{"formula": "Sr2ZrSnO6", "sg": "I4/m", "case": "-2.4% biaxial strain in the (100) plane", "xc": "PBEsol", "remark": "doubtful", "elastic strain energy [meV/atom]": 16.66}
{"formula": "ordered Ba0.2Sr0.8MnO3", "sg": "R-3m", "xc": "PBE+U", "largest local spin magnetic moment μ_spin [Bohr magnetons]": 3.330}